Simulation summary

calcite-type ytterbium orthoborate, neutral vacant boron site, 40-atom supercell, referenced to the pure elements by DFT (r2SCAN) => formation energy 11.02 eV
tetragonal TiTaWRu in P4mm, neutral vacant tungsten site, 32-atom supercell, referenced to the pure elements by DFT (r2SCAN) => formation energy 2.73 eV
monoclinic PdZrMoSe6 in Cm, neutral palladium interstitial, 27-atom supercell, referenced to the pure elements by r²SCAN+rVV10 => formation energy -0.10 eV
trigonal Zr8Ge2C3N3 in P-3m1, neutral vacant carbon site (site 2 of 2), 48-atom supercell, referenced to the pure elements by DFT (r2SCAN) => formation energy 2.62 eV
trigonal YScAlN3 in P3m1, neutral vacant yttrium site (site 2 of 2), 48-atom supercell, referenced to the pure elements by hybrid DFT (HSE06) (remark: doubtful: it includes the strain energy of another functional's geometry) => formation energy 9.85 eV
orthorhombic ZrTi2N in Cmmm, neutral vacant zirconium site, 36-atom supercell, referenced to the pure elements by hybrid DFT (HSE06) (remark: doubtful: it includes the strain energy of another functional's geometry) => formation energy 4.96 eV
Hf4O in R-3, neutral N interstitial, 30-atom cell, O-rich by DFT (r2SCAN) (remark: doubtful) => formation energy -3.99 eV
rhombohedral Pb8S3SeTe4 in R-3m, neutral vacant lead site (next to 3 S and 3 Te), 32-atom supercell, referenced to the pure elements by hybrid DFT (HSE06) (remark: doubtful: it includes the strain energy of another functional's geometry) => formation energy 2.54 eV